Relaxed structures from a DFT study of these cases:
- bis(ethylcyclopentadienyl)ruthenium adsorbed on a full inhibitor layer of (dimethylamino)dimethyl(octyl)silane (bound by SiMe2(nOct)(NMe2) + H* → SiC10H23* + C2H7N; 2.8 per nm²) on amorphous SiO2 with 4.1 OH per nm²
- the reaction O-[C10H23Si]* + Ru(EtCp)2 → O-Ru(EtCp)* + [C10H23Si]EtCp (Ru(EtCp)2 = bis(ethylcyclopentadienyl)ruthenium) at a full inhibitor layer of (dimethylamino)dimethyl(octyl)silane (bound by SiMe2(nOct)(NMe2) + H* → SiC10H23* + C2H7N; 2.8 per nm²) on amorphous SiO2 with 4.1 OH per nm²
- the reaction O-H* + Ru(EtCp)2 → O-Ru(EtCp)* + EtCpH (Ru(EtCp)2 = bis(ethylcyclopentadienyl)ruthenium) at a full inhibitor layer of (dimethylamino)dimethyl(octyl)silane (bound by SiMe2(nOct)(NMe2) + H* → SiC10H23* + C2H7N; 2.8 per nm²) on amorphous SiO2 with 4.1 OH per nm²
- bis(ethylcyclopentadienyl)ruthenium adsorbed on a full inhibitor layer of (dimethylamino)dimethyl(octyl)silane (bound by SiMe2(nOct)(NMe2) + H* → SiC10H23* + C2H7N; 2.8 per nm²), less one molecule per cell, on amorphous SiO2 with 4.1 OH per nm²
- the reaction O-H* + Ru(EtCp)2 → O-Ru(EtCp)* + EtCpH (Ru(EtCp)2 = bis(ethylcyclopentadienyl)ruthenium) at a full inhibitor layer of (dimethylamino)dimethyl(octyl)silane (bound by SiMe2(nOct)(NMe2) + H* → SiC10H23* + C2H7N; 2.8 per nm²), less one molecule per cell, on amorphous SiO2 with 4.1 OH per nm²
- the reaction O-[C10H23Si]* + Ru(EtCp)2 → O-Ru(EtCp)* + [C10H23Si]EtCp (Ru(EtCp)2 = bis(ethylcyclopentadienyl)ruthenium) at a full inhibitor layer of (dimethylamino)dimethyl(octyl)silane (bound by SiMe2(nOct)(NMe2) + H* → SiC10H23* + C2H7N; 2.8 per nm²), less one molecule per cell, on amorphous SiO2 with 4.1 OH per nm²

They can include metastable forms and reference structures, such as a clean host or a free molecule. Learned potentials proposed many of the starting structures, and made any amorphous part.

A slab (C40H100O60Si33), relaxed in r2SCAN+rVV10 with the first 34 atoms held:
233
Lattice="12.0481 0 0 -0.1842 12.0409 0 0 0 37.5" pbc="T T F"
H 6.495 8.504 6
H 1.397 2.37 6.221
H 5.891 4.253 6.189
H 11.44 11.547 6.236
O 0.269 11.591 6.618
O 0.771 2.226 6.933
O 8.161 3.645 7.092
H 10.633 4.226 7.212
Si 6.606 3.958 7.436
Si 6.571 8.685 7.449
Si 0.771 0.764 7.654
O 7.192 10.182 7.744
H 2.94 4.14 7.884
Si 9.444 3.98 8.027
O 5.941 2.668 8.148
O 7.549 7.546 8.092
O 5.076 8.57 8.086
O 2.237 0.405 8.21
O 6.488 5.182 8.481
O 9.145 0.083 8.704
O 11.695 0.874 8.784
O 9.067 5.368 8.81
O 3.884 10.753 8.875
O 9.703 2.679 8.951
Si 7.654 6.183 8.968
Si 7.948 10.878 9.001
Si 3.326 0.06 9.347
Si 10.2 1.178 9.301
Si 4.285 9.267 9.312
O 8.806 9.659 9.647
O 2.968 8.441 9.835
O 6.863 11.426 10.101
O 5.329 9.28 10.562
O 2.308 11.819 10.685
Si 3.011 4.296 9.33
O 3.028 5.893 9.453
O 4.476 1.161 9.663
Si 5.368 2.515 9.674
O 4.376 3.739 9.991
O 1.793 3.613 10.158
O 7.308 6.435 10.531
Si 2.858 7.018 10.567
O 6.52 2.636 10.833
O 10.312 1.076 10.906
Si 9.206 9.461 11.206
O 1.414 6.784 11.263
O 10.707 9.962 11.437
O 11.717 3.238 11.555
O 4.139 7.027 11.578
Si 1.282 3.314 11.67
O 8.996 7.953 11.724
Si 7.105 11.459 11.71
O 9.039 3.148 11.813
Si 10.448 2.323 11.945
Si 4.956 8.407 11.91
Si 7.592 2.437 12.041
Si 7.647 7.085 11.967
Si 1.985 0.299 12.122
O 7.883 0.853 12.108
O 8.212 10.368 12.086
O 1.963 1.931 12.213
O 0.295 11.831 12.296
O 6.398 8.001 12.508
O 1.653 4.576 12.651
Si 1.141 6.126 12.723
Si 11.435 10.582 12.735
O 5.856 11.196 12.707
O 3.938 9.247 12.844
O 7.917 6.01 13.135
O 11.659 6.211 13.259
O 0.317 9.365 13.255
O 2.701 11.621 13.265
O 10.737 1.78 13.432
O 7.147 2.798 13.572
O 1.934 7.15 13.724
O 10.365 11.186 13.802
Si 3.327 10.281 13.932
Si 1.149 8.467 14.315
Si 5.941 11.209 14.355
Si 10.313 0.62 14.478
Si 8.251 6.273 14.714
O 6.225 0.692 14.841
Si 7.39 1.8 14.849
Si 11.217 6.573 14.806
O 9.68 7.038 14.805
O 8.777 0.971 14.859
H 4.383 5.977 14.927
H 7.166 9.371 14.862
O 2.275 9.475 14.881
O 4.514 10.712 14.915
O 7.153 10.335 14.951
O 0.06 7.854 15.339
O 7.124 7.259 15.351
O 8.462 4.911 15.531
H 5.364 4.667 15.594
O 11.531 5.312 15.726
O 11.208 0.682 15.808
H 7.806 4.241 15.773
C 4.854 5.602 15.842
H 10.615 9.595 16.133
O 7.209 2.635 16.232
H 1.982 3.634 16.208
H 0.582 2.564 16.327
H 4.214 8.65 16.272
H 4.05 5.365 16.544
Si 5.988 6.911 16.533
H 1.318 10.753 16.723
H 4.274 1.963 16.797
C 1.144 3.342 16.848
H 9.165 10.377 16.753
C 5.008 8.417 16.979
C 10.225 10.199 16.953
H 5.626 9.308 17.097
H 7.542 11.921 17.128
H 1.659 0.38 17.221
Si 0.061 4.813 17.192
Si 11.177 11.781 17.177
H 1.966 6.321 17.321
C 0.949 11.485 17.45
H 5.847 11.645 17.515
Si 6.58 2.027 17.682
C 4.754 2.374 17.689
H 4.542 3.445 17.727
H 10.02 3.64 17.738
C 6.913 0.19 17.786
H 1.561 2.906 17.759
H 8.791 7.436 17.761
H 7.427 5.446 17.892
H 4.535 8.211 17.945
H 10.292 9.598 17.863
C 1.09 6.171 17.967
H 0.557 7.129 17.957
C 6.925 6.401 18.063
C 10.626 4.403 18.233
H 10.001 5.293 18.343
H 9.629 1.012 18.361
H 3.178 10.058 18.388
C 7.972 7.436 18.492
H 7.555 8.452 18.459
C 10.645 0.697 18.604
H 4.285 1.913 18.563
H 3.314 11.776 18.654
H 11.228 1.591 18.836
H 7.013 11.954 18.805
H 6.202 6.237 18.874
C 1.322 11.035 18.868
H 7.582 3.915 18.971
C 2.828 10.87 19.035
C 7.418 2.849 19.133
H 3.644 6.197 19.146
H 0.817 10.092 19.116
H 10.883 4.044 19.233
H 8.414 2.413 19.256
C 1.549 5.831 19.392
H 10.549 7.787 19.447
H 10.594 0.078 19.504
H 1.719 4.751 19.5
H 2.732 7.621 19.606
H 0.962 11.771 19.598
C 2.832 6.545 19.8
C 8.538 7.187 19.887
H 8.793 6.125 19.996
H 9.532 9.092 20.03
H 5.23 9.805 19.973
H 0.749 6.073 20.101
H 5.186 11.548 20.056
C 9.77 8.031 20.183
C 6.618 2.648 20.426
H 5.701 3.249 20.389
H 6.284 1.604 20.518
C 3.301 10.638 20.467
H 7.759 7.386 20.633
C 4.823 10.642 20.556
H 2.899 9.693 20.857
H 5.334 6.006 21.031
H 0.302 8.306 21.02
H 2.902 11.43 21.113
H 4.881 7.694 21.153
C 3.22 6.321 21.257
H 7.321 9.813 21.434
H 7.238 11.561 21.397
H 3.063 5.267 21.518
H 7.771 4.04 21.594
C 4.666 6.697 21.561
C 10.335 7.842 21.584
H 11.451 9.683 21.622
H 8.302 2.374 21.729
C 7.407 3.008 21.678
H 10.516 6.773 21.764
C 11.634 8.614 21.793
H 2.545 6.896 21.903
C 5.396 10.613 21.965
C 6.92 10.682 21.972
H 9.583 8.153 22.319
H 5.066 9.709 22.493
H 4.994 11.46 22.537
H 6.795 7.845 22.843
H 5.727 3.52 22.916
H 7.065 6.118 22.854
H 6.185 1.829 22.993
C 6.594 2.848 22.954
C 5.002 6.679 23.045
C 0.223 8.426 23.167
H 1.211 8.899 23.167
C 6.48 6.914 23.328
H 0.396 7.357 23.339
H 8.607 10.776 23.343
C 7.515 10.75 23.37
H 4.701 5.716 23.478
H 4.403 7.44 23.563
H 7.172 11.645 23.896
H 7.22 9.884 23.969
C 7.387 3.119 24.224
H 7.803 4.134 24.186
H 11.263 10.068 24.161
H 8.248 2.44 24.265
C 11.443 9 24.311
H 10.472 8.509 24.394
C 6.797 6.978 24.815
H 7.867 7.101 24.996
H 6.476 6.065 25.323
H 6.279 7.815 25.289
H -0.095 8.882 25.268
H 5.696 3.638 25.448
H 6.139 1.945 25.522
C 6.558 2.959 25.491
H 7.753 4.236 26.739
H 8.206 2.546 26.805
C 7.343 3.22 26.77
C 6.5 3.042 28.025
H 5.642 3.718 28.018
H 6.113 2.022 28.093
H 7.074 3.242 28.93

A slab (C44H96O60RuSi32), relaxed in r2SCAN+rVV10 with the first 34 atoms held:
233
Lattice="12.0481 0 0 -0.1842 12.0409 0 0 0 32.5" pbc="T T F"
H 6.495 8.504 6
H 1.397 2.37 6.221
H 5.891 4.253 6.189
H 11.44 11.547 6.236
O 0.269 11.591 6.618
O 0.771 2.226 6.933
O 8.161 3.645 7.092
H 10.633 4.226 7.212
Si 6.606 3.958 7.436
Si 6.571 8.685 7.449
Si 0.771 0.764 7.654
O 7.192 10.182 7.744
H 2.94 4.14 7.884
Si 9.444 3.98 8.027
O 5.941 2.668 8.148
O 7.549 7.546 8.092
O 5.076 8.57 8.086
O 2.237 0.405 8.21
O 6.488 5.182 8.481
O 9.145 0.083 8.704
O 11.695 0.874 8.784
O 9.067 5.368 8.81
O 3.884 10.753 8.875
O 9.703 2.679 8.951
Si 7.654 6.183 8.968
Si 7.948 10.878 9.001
Si 3.326 0.06 9.347
Si 10.2 1.178 9.301
Si 4.285 9.267 9.312
O 8.806 9.659 9.647
O 2.968 8.441 9.835
O 6.863 11.426 10.101
O 5.329 9.28 10.562
O 2.308 11.819 10.685
Si 3.022 4.301 9.335
O 3.032 5.896 9.474
O 4.478 1.161 9.663
Si 5.372 2.512 9.669
O 4.389 3.741 9.993
O 1.809 3.617 10.168
O 7.313 6.46 10.522
Si 2.855 7.026 10.585
O 6.563 2.632 10.787
O 10.34 1.07 10.901
Si 9.192 9.471 11.213
O 1.416 6.795 11.293
O 10.682 10.003 11.438
O 11.746 3.234 11.564
O 4.132 7.044 11.599
Si 1.313 3.322 11.686
O 9.007 7.963 11.744
Si 7.096 11.485 11.706
Si 10.5 2.292 11.949
O 9.084 3.142 11.871
Si 4.965 8.414 11.924
O 7.975 0.85 12.021
Si 7.611 2.413 12.007
Si 7.657 7.089 11.965
Si 2.005 0.304 12.13
O 8.16 10.346 12.105
O 1.995 1.937 12.219
O 0.3 11.863 12.299
O 6.407 7.986 12.513
O 1.669 4.588 12.664
Si 11.445 10.607 12.725
O 5.851 11.359 12.728
Si 1.145 6.134 12.757
O 3.986 9.279 12.871
O 7.926 5.957 13.066
O 0.357 9.398 13.2
O 11.661 6.196 13.297
O 2.717 11.62 13.269
O 10.791 1.761 13.436
O 7.091 2.757 13.5
H 9.34 3.893 13.601
O 1.912 7.174 13.764
O 10.36 11.179 13.801
Si 3.357 10.297 13.968
H 4.831 4.872 14.249
Si 1.135 8.514 14.313
H 7.921 10.273 14.349
Si 5.939 11.323 14.387
Si 10.305 0.623 14.482
O 9.314 4.254 14.498
Si 8.541 5.683 14.543
O 8.749 0.956 14.758
Si 7.403 1.87 14.862
Si 11.254 6.569 14.857
O 9.654 6.816 14.917
H 5.706 7.932 14.878
O 2.274 9.503 14.891
O 7.117 10.336 14.875
O 4.537 10.761 14.947
O 6.219 0.778 14.968
C 4.686 4.785 15.331
O -0.031 7.964 15.295
H 3.652 5.075 15.541
H 4.809 3.735 15.605
O 7.418 5.609 15.678
O 11.151 0.654 15.84
O 11.778 5.404 15.806
C 5.449 7.675 15.908
H 4.378 7.854 16.035
H 7.623 3.693 16.119
O 7.353 2.768 16.191
Si 5.863 5.9 16.244
H 9.959 9.691 16.206
H 2.126 0.165 16.3
H 5.992 8.372 16.55
H 0.538 2.627 16.669
H 1.973 6.96 16.785
H 1.972 3.636 16.887
H 0.734 10.146 16.907
H 8.682 10.719 16.874
C 9.703 10.362 17.029
H 4.754 0.717 17.119
Si 10.932 11.748 17.222
C 0.986 3.4 17.297
H 9.797 3.669 17.383
Si 11.937 4.888 17.371
C 1.76 12.009 17.364
C 0.584 11.04 17.522
H 3.414 10.627 17.565
H 1.679 0.938 17.794
C 2.06 6.688 17.843
H 9.567 5.335 17.937
H 2.75 5.834 17.869
H 9.706 9.762 17.945
C 10.232 4.467 17.991
H 3.542 8.235 18.027
C 3.038 11.536 18.047
C 4.311 0.562 18.108
H 6.468 4.51 18.138
C 6.009 5.506 18.062
H 1.132 2.989 18.297
H 7.729 6.816 18.255
H 9.617 1.278 18.391
H 3.849 1.517 18.389
C 0.681 6.261 18.361
H 0.008 7.13 18.353
H 5.02 5.399 18.523
C 10.579 0.809 18.621
C 2.689 7.856 18.601
H 1.971 8.682 18.649
H 0.561 10.671 18.559
H 6.871 1.761 18.716
H 11.296 1.604 18.837
C 6.85 6.526 18.844
H 5.847 11.464 18.776
H 10.245 4.124 19.029
H 6.271 7.447 18.988
C 5.389 0.237 19.138
H 2.778 11.25 19.076
H 0.751 5.935 19.407
H 10.45 0.219 19.532
C 6.234 1.437 19.548
H 2.797 4.307 19.503
H 9.217 8.061 19.622
H 5.561 2.278 19.763
H 3.854 6.655 19.947
H 1.909 1.79 19.983
H 7.934 5.112 20.034
C 3.182 7.521 20.003
H 4.739 9.001 19.967
H 4.712 11.89 20.04
C 7.3 5.99 20.199
H 9.981 6.601 20.227
H 11.159 9.668 20.222
C 3.03 3.701 20.366
H -0.058 8.141 20.404
C 9.378 7.468 20.531
H 7.817 0.388 20.581
C 2.556 2.376 20.621
H 8.476 2.813 20.558
C 3.934 8.682 20.642
H 6.417 5.619 20.734
H 2.352 7.214 20.651
H 3.267 9.548 20.73
C 7.078 1.172 20.79
C 11.438 8.906 20.961
C 8.04 6.989 21.084
C 7.772 2.426 21.301
H 11.133 3.913 21.266
H 7.4 7.86 21.268
H -0.015 0.957 21.549
H 10.443 1.703 21.492
H 7.039 3.213 21.499
C 3.868 4.079 21.459
C 10.169 8.291 21.542
H 6.424 0.774 21.577
H 4.369 5.027 21.578
H 1.174 9.995 21.561
H 0.42 6.211 21.707
C 3.101 1.924 21.864
H 5.146 7.453 21.924
H 9.532 9.088 21.947
H 6.152 9.752 21.852
H 3.319 11.888 21.855
C 4.525 8.356 22.005
C 0.304 9.515 22.015
C 11.122 1.131 22.124
C 11.764 4.123 22.117
H 8.213 6.527 22.063
H 8.325 2.242 22.225
Ru 1.853 3.701 22.199
H 10.646 0.169 22.325
H 1.872 0.254 22.321
C 2.914 0.559 22.448
C 3.911 2.987 22.379
C 0.421 5.343 22.35
H 10.432 7.65 22.393
C 5.37 9.489 22.575
H 11.829 10.269 22.609
H 3.72 8.108 22.708
H 0.667 8.747 22.704
H 4.749 10.385 22.68
C -0.027 3.231 23.211
H 4.46 2.97 23.308
C 11.429 1.873 23.419
C 1.122 5.218 23.588
H 6.653 8.269 23.825
C 3.311 0.443 23.913
C 6.001 9.142 23.916
H 4.38 0.622 24.049
H 0.06 1.281 24.041
H 10.503 1.98 24
H 1.752 5.969 24.04
C 0.845 3.919 24.115
H 6.602 9.966 24.305
H 2.908 11.485 24.295
H 2.768 1.17 24.521
H 5.235 8.906 24.658
H 1.226 3.518 25.043

A slab (C44H96O60RuSi32), relaxed in r2SCAN+rVV10 with the first 34 atoms held:
233
Lattice="12.0481 0 0 -0.1842 12.0409 0 0 0 32.5" pbc="T T F"
H 6.495 8.504 6
H 1.397 2.37 6.221
H 5.891 4.253 6.189
H 11.44 11.547 6.236
O 0.269 11.591 6.618
O 0.771 2.226 6.933
O 8.161 3.645 7.092
H 10.633 4.226 7.212
Si 6.606 3.958 7.436
Si 6.571 8.685 7.449
Si 0.771 0.764 7.654
O 7.192 10.182 7.744
H 2.94 4.14 7.884
Si 9.444 3.98 8.027
O 5.941 2.668 8.148
O 7.549 7.546 8.092
O 5.076 8.57 8.086
O 2.237 0.405 8.21
O 6.488 5.182 8.481
O 9.145 0.083 8.704
O 11.695 0.874 8.784
O 9.067 5.368 8.81
O 3.884 10.753 8.875
O 9.703 2.679 8.951
Si 7.654 6.183 8.968
Si 7.948 10.878 9.001
Si 3.326 0.06 9.347
Si 10.2 1.178 9.301
Si 4.285 9.267 9.312
O 8.806 9.659 9.647
O 2.968 8.441 9.835
O 6.863 11.426 10.101
O 5.329 9.28 10.562
O 2.308 11.819 10.685
Si 3.02 4.3 9.333
O 3.047 5.897 9.462
O 4.475 1.159 9.66
Si 5.369 2.51 9.668
O 4.382 3.736 9.993
O 1.8 3.633 10.17
O 7.297 6.464 10.514
Si 2.865 7.022 10.573
O 6.54 2.619 10.798
O 10.346 1.089 10.903
Si 9.175 9.461 11.216
O 1.42 6.793 11.27
O 10.666 9.993 11.445
O 11.726 3.262 11.562
O 4.13 7.043 11.6
Si 1.29 3.326 11.679
Si 7.095 11.496 11.707
O 9.053 3.161 11.794
O 8.991 7.953 11.752
Si 10.459 2.338 11.941
Si 4.972 8.409 11.923
O 7.971 0.857 12.038
Si 7.612 2.43 12.006
Si 7.651 7.059 11.965
Si 1.992 0.308 12.123
O 8.145 10.34 12.107
O 1.974 1.941 12.214
O 0.289 11.863 12.289
O 6.403 7.957 12.527
O 1.649 4.588 12.671
Si 1.136 6.137 12.726
Si 11.432 10.613 12.719
O 5.847 11.363 12.728
O 3.993 9.279 12.87
O 7.93 5.883 13.021
O 11.64 6.229 13.233
O 0.347 9.403 13.196
O 2.701 11.621 13.264
O 10.765 1.791 13.425
O 7.092 2.762 13.503
O 1.897 7.164 13.751
O 10.356 11.19 13.801
Si 3.354 10.302 13.957
H 4.813 4.954 14.161
Si 1.133 8.513 14.293
H 7.87 10.216 14.305
Si 5.932 11.333 14.386
Si 10.307 0.641 14.467
Si 8.48 5.706 14.535
O 9.205 4.248 14.695
O 8.758 0.967 14.788
Si 11.2 6.613 14.773
O 9.608 6.862 14.809
Si 7.406 1.876 14.857
H 5.261 7.978 14.903
O 2.275 9.492 14.877
O 7.107 10.343 14.879
O 4.524 10.778 14.941
O 6.22 0.784 14.974
H 10.101 4.261 15.064
C 4.639 4.837 15.235
O -0.043 7.95 15.268
H 3.596 5.101 15.421
H 4.78 3.784 15.49
O 7.311 5.804 15.607
H 1.948 3.634 15.713
O 11.568 5.357 15.71
O 11.193 0.688 15.804
C 5.246 7.728 15.965
H 7.836 3.587 16.15
O 7.319 2.775 16.193
Si 5.763 5.961 16.198
H 2.247 0.208 16.345
H 4.232 7.907 16.331
H 0.679 2.615 16.388
H 9.894 9.785 16.424
H 5.916 8.433 16.462
C 1.353 3.447 16.611
H 2.224 6.58 16.798
H 0.779 10.176 16.781
H 8.714 10.967 16.999
Si 0.386 4.954 17.087
H 4.728 0.76 17.194
C 9.704 10.545 17.188
Si 11.043 11.843 17.224
H 2.033 3.12 17.4
H 3.495 10.526 17.404
C 1.871 11.958 17.386
C 1.438 6.427 17.549
H 0.803 7.319 17.501
C 0.657 11.029 17.456
H 1.827 0.851 17.911
C 5.913 5.535 18.014
C 3.138 11.372 18.003
H 10.419 3.912 18.061
H 6.308 4.516 18.104
C 4.423 0.371 18.172
H 7.763 6.627 18.194
H 9.664 10.033 18.155
H 6.003 11.167 18.328
H 9.989 1.549 18.431
C 11.166 4.629 18.409
H 6.962 1.516 18.509
H 4.92 5.517 18.481
H 0.604 10.591 18.465
C 10.935 1.025 18.59
H 3.674 7.715 18.639
H 4.01 1.223 18.728
H 11.731 1.77 18.65
H 10.647 5.556 18.665
C 6.821 6.531 18.746
H 6.361 7.528 18.721
C 2.048 6.335 18.946
C 5.455 11.901 18.935
H 2.692 5.451 19.028
H 2.888 10.961 18.991
H 2.205 8.459 19.235
H 11.61 4.224 19.322
C 2.842 7.572 19.341
C 6.574 0.978 19.382
H 9.329 7.619 19.351
H 10.879 0.532 19.563
H 2.891 3.06 19.552
H 11.55 8.767 19.553
H 8.242 11.949 19.628
H 1.243 6.185 19.674
H 5.109 11.359 19.826
H 5.985 1.71 19.95
C 7.732 0.489 20.246
H 8.812 2.376 20.231
H 7.67 5.225 20.24
C 7.119 6.174 20.2
H 2.1 0.575 20.264
C 2.245 2.811 20.38
C 9.332 7.445 20.433
H 5.042 8.811 20.403
H 9.886 6.512 20.593
C 11.522 8.709 20.649
H 6.17 5.999 20.721
C 1.833 1.495 20.762
C 3.386 7.489 20.759
H 7.366 8.213 20.84
C 8.47 1.623 20.946
H 3.975 6.566 20.859
C 7.904 7.261 20.935
H 0.006 7.787 20.913
H 9.547 9.536 20.895
H 1.232 9.972 20.9
H 11.746 10.841 20.971
H 7.165 11.833 21.002
C 10.072 8.594 21.105
C 4.248 8.681 21.149
H 3.646 9.598 21.107
C 0.197 9.907 21.246
C 1.666 3.736 21.304
H 1.793 4.808 21.298
H 9.349 1.263 21.488
H 2.552 7.392 21.468
H 7.816 2.121 21.666
H 5.67 3.394 21.779
C 1 1.617 21.915
H 5.37 0.722 22.039
H 7.935 7.033 22.007
H 11.117 5.086 22.076
H 10.25 3.553 22.168
H 10.042 8.468 22.195
H 6.451 9.952 22.153
C 0.895 3.003 22.261
H 0.217 9.852 22.338
H 0.524 0.804 22.443
Ru 2.994 2.4 22.372
C 5.104 2.887 22.549
C 4.873 8.55 22.53
H 5.508 7.656 22.557
C 4.944 1.474 22.686
C 10.839 4.268 22.746
H 4.308 5.548 22.943
C 5.699 9.764 22.928
H 5.052 10.647 22.942
C 0.043 3.609 23.33
H 4.084 8.383 23.276
H 10.204 4.678 23.533
C 4.386 3.532 23.607
C 4.125 1.236 23.832
H 0.623 4.357 23.879
C 4.365 5 23.887
H 11.812 2.836 24.051
H 6.511 5.241 24.1
H 3.826 0.27 24.21
H 7.076 8.758 24.263
C 6.388 9.607 24.276
C 3.786 2.502 24.4
H 3.458 5.249 24.446
H 6.959 10.498 24.542
C 5.601 5.45 24.667
H 5.567 6.522 24.872
H 5.659 9.429 25.071
H 3.182 2.664 25.281
H 5.675 4.921 25.62

A slab (C44H96O60RuSi32), relaxed in r2SCAN+rVV10 with the first 34 atoms held:
233
Lattice="12.0481 0 0 -0.1842 12.0409 0 0 0 32.5" pbc="T T F"
H 6.495 8.504 6
H 1.397 2.37 6.221
H 5.891 4.253 6.189
H 11.44 11.547 6.236
O 0.269 11.591 6.618
O 0.771 2.226 6.933
O 8.161 3.645 7.092
H 10.633 4.226 7.212
Si 6.606 3.958 7.436
Si 6.571 8.685 7.449
Si 0.771 0.764 7.654
O 7.192 10.182 7.744
H 2.94 4.14 7.884
Si 9.444 3.98 8.027
O 5.941 2.668 8.148
O 7.549 7.546 8.092
O 5.076 8.57 8.086
O 2.237 0.405 8.21
O 6.488 5.182 8.481
O 9.145 0.083 8.704
O 11.695 0.874 8.784
O 9.067 5.368 8.81
O 3.884 10.753 8.875
O 9.703 2.679 8.951
Si 7.654 6.183 8.968
Si 7.948 10.878 9.001
Si 3.326 0.06 9.347
Si 10.2 1.178 9.301
Si 4.285 9.267 9.312
O 8.806 9.659 9.647
O 2.968 8.441 9.835
O 6.863 11.426 10.101
O 5.329 9.28 10.562
O 2.308 11.819 10.685
Si 3.016 4.3 9.333
O 3.037 5.896 9.466
O 4.474 1.16 9.66
Si 5.367 2.512 9.667
O 4.379 3.738 9.992
O 1.797 3.625 10.164
O 7.302 6.463 10.516
Si 2.86 7.024 10.576
O 6.541 2.625 10.792
O 10.345 1.09 10.904
Si 9.176 9.467 11.218
O 1.415 6.798 11.274
O 10.662 10.005 11.454
O 11.726 3.263 11.563
O 4.13 7.041 11.598
Si 1.291 3.324 11.676
Si 7.094 11.498 11.706
O 9.053 3.164 11.793
O 8.994 7.959 11.751
Si 10.458 2.34 11.942
Si 4.973 8.407 11.922
O 7.964 0.862 12.038
Si 7.61 2.436 12.001
Si 7.657 7.06 11.966
Si 1.992 0.306 12.124
O 8.146 10.346 12.108
O 1.972 1.939 12.212
O 0.292 11.858 12.3
O 6.404 7.952 12.526
O 1.657 4.588 12.661
Si 1.138 6.134 12.729
Si 11.424 10.617 12.735
O 5.843 11.359 12.722
O 3.985 9.277 12.86
O 7.955 5.889 13.023
O 0.318 9.394 13.222
O 11.645 6.208 13.251
O 2.705 11.622 13.263
O 10.76 1.8 13.431
O 7.082 2.776 13.493
O 1.898 7.166 13.75
O 10.354 11.205 13.819
Si 3.35 10.298 13.951
H 4.83 4.713 14.214
Si 1.127 8.507 14.304
H 7.884 10.244 14.333
Si 5.927 11.333 14.378
Si 10.293 0.658 14.478
Si 8.472 5.709 14.549
O 9.177 4.242 14.736
O 8.739 0.978 14.779
Si 7.386 1.886 14.846
Si 11.216 6.585 14.796
O 9.622 6.836 14.846
H 4.815 7.753 14.796
O 6.202 0.793 14.949
O 2.268 9.495 14.872
O 7.101 10.349 14.884
O 4.524 10.768 14.933
H 10.09 4.243 15.059
C 4.631 4.699 15.29
O -0.029 7.923 15.292
H 3.581 4.976 15.423
H 4.77 3.678 15.647
O 7.271 5.826 15.583
O 11.606 5.321 15.719
O 11.153 0.722 15.832
C 5.091 7.647 15.846
H 5.834 8.413 16.072
O 7.295 2.783 16.185
H 7.852 3.57 16.15
Si 5.715 5.93 16.167
H 2.138 0.285 16.384
H 2.057 3.603 16.434
H 4.194 7.859 16.436
H 9.881 9.793 16.383
H 0.598 2.638 16.665
H 0.694 10.208 16.775
H 4.697 0.534 16.918
H 8.664 10.947 16.943
H 1.987 6.617 16.99
C 1.192 3.454 17.084
C 9.657 10.54 17.149
Si 0.18 4.995 17.243
Si 10.973 11.857 17.242
H 3.313 10.399 17.255
C 1.817 11.951 17.407
C 0.587 11.045 17.473
C 1.204 6.469 17.749
H 0.576 7.366 17.695
H 7.248 0.881 17.84
C 4.474 0.167 17.923
H 5.856 10.732 17.876
C 3.092 11.269 17.884
H 1.839 0.798 18.031
H 10.121 3.94 17.974
C 5.873 5.635 18.006
H 1.561 3.131 18.062
H 9.602 10.017 18.11
H 6.341 4.656 18.175
H 7.652 6.839 18.169
H 9.878 1.545 18.444
C 10.754 4.748 18.353
H 10.146 5.655 18.412
H 4.197 1.048 18.511
H 4.873 5.575 18.457
H 0.542 10.583 18.47
C 5.529 11.555 18.527
C 10.797 0.988 18.64
H 6.183 7.706 18.55
C 6.689 6.741 18.683
H 3.474 7.739 18.732
C 6.88 0.466 18.784
H 11.604 1.705 18.811
H 2.913 10.875 18.893
C 1.845 6.396 19.134
H 5.818 2.288 19.235
H 2.495 5.515 19.214
H 7.527 11.936 19.218
H 9.243 7.806 19.327
H 2.013 8.529 19.277
H 8.219 2.91 19.371
H 11.049 4.475 19.37
C 2.647 7.651 19.45
H 5.249 11.091 19.482
H 10.647 0.434 19.571
H 11.507 8.891 19.589
C 6.519 1.609 19.73
H 3.542 3.055 19.795
H 1.064 6.268 19.895
C 7.723 2.406 20.206
C 6.927 6.52 20.174
H 7.46 5.571 20.319
C 9.171 7.723 20.418
H 4.87 8.955 20.369
C 2.902 2.618 20.548
H 3.567 0.476 20.599
H 5.982 1.201 20.595
H 7.22 8.609 20.611
H 8.464 1.76 20.685
H 5.956 6.405 20.669
H 9.666 6.78 20.685
C 11.407 8.888 20.682
H 9.471 9.832 20.728
C 7.708 7.652 20.839
H 7.435 3.174 20.928
C 3.204 7.698 20.864
H 3.454 9.83 20.901
H 11.758 11.018 20.929
C 2.917 1.252 20.975
H 3.8 6.795 21.049
H 11.86 7.949 21.021
C 9.928 8.885 21.045
H 1.176 10.047 20.999
C 4.056 8.935 21.105
H 1.648 4.351 21.231
C 1.9 3.303 21.308
C 0.118 10.065 21.274
H 10.748 2.961 21.509
H 2.378 7.67 21.587
H 7.663 7.54 21.929
C 1.93 1.102 21.998
H 6.182 10.439 21.958
H 10.788 1.309 22.115
H 9.821 8.848 22.136
C 1.297 2.37 22.214
C 10.851 2.358 22.414
H 5.778 4.242 22.389
H 0.057 10.058 22.366
H 1.7 0.19 22.529
C 4.64 9.042 22.505
H 4.727 11.19 22.584
Ru 3.425 2.537 22.656
H 5.304 8.188 22.692
C 5.407 10.341 22.729
H 6.187 1.609 22.86
C 0.135 2.641 23.113
H 10.004 2.577 23.066
C 5.25 3.632 23.109
H 3.784 6.009 23.155
H 3.833 8.967 23.245
C 5.465 2.24 23.357
H 0.168 3.684 23.442
H 0.218 2.025 24.013
C 4.201 4.092 23.972
C 3.735 5.504 24.123
C 6.045 10.417 24.109
H 6.762 9.604 24.252
H 6.574 11.36 24.261
C 4.55 1.83 24.376
H 2.683 5.509 24.425
H 4.461 0.834 24.783
C 3.777 2.971 24.756
H 5.624 6.294 24.843
H 5.29 10.328 24.894
C 4.575 6.27 25.147
H 4.23 7.3 25.25
H 2.997 2.992 25.504
H 4.525 5.792 26.127
